We ran LAK on r2SCAN geometries on an O atom (bonded to 3 In and 1 Ga; 3.41 Å from the defect) at an O vacancy (charge +2; the missing O was bonded to 2 In and 1 Ga; nearest metals In at 2.6 Å, In at 2.6 Å, Zn at 2.8 Å, In at 2.9 Å and Ga at 3.1 Å) in InGaZnO4 (amorphous, quench rate = 270 K/ps) (remark: such values missed their lab check; a learned potential made the glass) and found that its ¹⁷O quadrupole coupling constant (C_Q) is 1.76 MHz.